Computed values

Within r2SCAN+U, V₂O₂F₃ (P-1) is found to have a bulk-to-shear modulus ratio of 1.83, a longitudinal sound velocity of 6.87 km s⁻¹, a transverse wave speed c_T of 3.86 km s⁻¹, a mean sound speed of 4.30 km s⁻¹, a Debye characteristic temperature of 579 K and a theoretical minimum κ_L of 1.7 W/(m·K).
Within r2SCAN+rVV10 shifted to the HSE06 gap, C₁₄H₁₇F₂NO₄ (P-1) is found to have a n(0) of 1.63, an optical dielectric constant of 2.66, a refractive index n (λ = 589 nm) of 1.65, a long-wavelength Δn of 0.125, a birefringence Δn at 589 nm of 0.141 and an Abbe number of 48.